Calculated properties

Calculations on LaCuZnAs2 (lanthanum copper zinc arsenide) [P3m1, #156] with r2SCAN meta-GGA yield a single-crystal elastic constant C11 of 153 GPa, a single-crystal elastic constant C12 of 40.7 GPa, a single-crystal elastic constant C13 of 46.5 GPa, a single-crystal elastic constant C33 of 149 GPa, a single-crystal elastic constant C44 of 1.9 GPa and a single-crystal elastic constant C14 of 6.3 GPa. Calculations on CuFe5O8 [F-43m] with PBEsol+U yield a single-crystal elastic constant C11 of 238 GPa, a single-crystal elastic constant C12 of 138 GPa and a single-crystal elastic constant C44 of 71.3 GPa.